MACE-MPA-0+D3(BJ) (machine-learned potential) run on ordered Ga0.75Al0.125In0.125N in Cm finished: mixing enthalpy with respect to Cm Ga3AlN4 and Cm Ga3InN4 = 3.695 meV per atom